{"formula": "ordered Zr0.5Ti0.5C", "sg": "P-3m1, no. 164", "xc": "PET-OMat-S (machine-learned potential)", "formation energy [eV atom⁻¹]": -0.71}
{"formula": "potassium lithium zirconium selenide (K2Li2ZrSe4)", "sg": "C222, no. 21", "xc": "r2SCAN+D3(BJ)-ATM", "remark": "doubtful: it includes the strain energy of another functional's geometry", "formation energy [eV atom⁻¹]": -1.49}
{"formula": "HfAsBi", "sg": "P4/nmm, no. 129", "xc": "RPA@r2SCAN", "formation energy [eV atom⁻¹]": -0.25}
{"formula": "silver silicide (Ag2Si)", "sg": "Immm, no. 71", "xc": "LDA", "formation energy [eV atom⁻¹]": 0.18}
{"formula": "AgLaCu", "sg": "P4/nmm", "xc": "r2SCAN", "formation energy [eV atom⁻¹]": -0.13}
{"formula": "MgTiRhIn intermetallic", "sg": "F-43m, no. 216", "xc": "PBEsol", "formation energy [eV atom⁻¹]": -0.40}
{"formula": "cesium rubidium gold bromide (Cs2Rb2AuBr3)", "sg": "Cmmm, no. 65", "xc": "BEEF-vdW", "formation energy [eV atom⁻¹]": -1.60}
{"formula": "gold indium gallium oxide (Au2InGaO4)", "sg": "P-6m2, no. 187", "xc": "r2SCAN", "formation energy [eV atom⁻¹]": -1.20}
{"formula": "L12 Ni3Sn", "sg": "Pm-3m, no. 221", "xc": "LDA", "formation energy [eV atom⁻¹]": -0.15, "measured": "Ni3Sn (P63/mmc): formation enthalpy -97.3 kJ/mol (298 K)"}
{"formula": "ZrSc5Ru2Pt4", "sg": "I4/mmm", "xc": "rev-vdW-DF2", "remark": "doubtful: it includes the strain energy of another functional's geometry", "formation energy [eV atom⁻¹]": -1.01}
{"formula": "GaPO2Se2", "sg": "P1, no. 1", "xc": "r2SCAN", "formation energy [eV atom⁻¹]": -1.23}
{"formula": "NbGeAs", "sg": "I4mm", "xc": "r2SCAN+SOC", "remark": "doubtful: it includes the strain energy of another functional's geometry", "formation energy [eV atom⁻¹]": -0.35}
{"formula": "TlBr2I", "sg": "P63/mmc, no. 194", "xc": "MS2", "remark": "doubtful: it includes the strain energy of another functional's geometry", "formation energy [eV atom⁻¹]": -0.52}
{"formula": "KLiB2O4", "sg": "I-4, no. 82", "xc": "PBEsol", "formation energy [eV atom⁻¹]": -2.16}
{"formula": "Mo2IrNi", "sg": "I4/mmm", "xc": "PET-OMat-S (machine-learned potential)", "formation energy [eV atom⁻¹]": -0.14}
{"formula": "scandium aluminum tin carbide (Sc6AlSnC2)", "sg": "Fm-3m, no. 225", "xc": "rSCAN", "remark": "doubtful: it includes the strain energy of another functional's geometry", "formation energy [eV atom⁻¹]": -0.86}
{"formula": "Li4BaSb2", "sg": "R-3m", "xc": "vdW-DF-cx", "remark": "doubtful: it includes the strain energy of another functional's geometry", "formation energy [eV atom⁻¹]": -0.80}
{"formula": "ordered ZnS0.2Se0.8", "sg": "I4/mmm, no. 139", "xc": "MACE-MPA-0 (machine-learned potential)", "formation energy [eV atom⁻¹]": -0.44}
{"formula": "rhodium nickel phosphide (RhNiP)", "sg": "P4/nmm, no. 129", "xc": "PBEsol", "formation energy [eV atom⁻¹]": -0.74}
{"formula": "hafnium cobalt copper silicide (HfCoCuSi2)", "sg": "I-4m2, no. 119", "xc": "MACE-MPA-0 (machine-learned potential)", "formation energy [eV atom⁻¹]": -0.57}
{"formula": "tantalum germanide (TaGe2)", "sg": "Fddd, no. 70", "xc": "HSE06", "formation energy [eV atom⁻¹]": -0.23}
{"formula": "Nb3Pt2", "sg": "I4/mmm", "xc": "r2SCAN", "formation energy [eV atom⁻¹]": -0.57}
{"formula": "calcium palladium platinum hydride (Ca2PdPtH8)", "sg": "C2/m, no. 12", "xc": "RPA@r2SCAN", "formation energy [eV atom⁻¹]": -0.39}
{"formula": "Rb2TeCl4I2", "sg": "I4/m", "xc": "r2SCAN", "formation energy [eV atom⁻¹]": -1.33}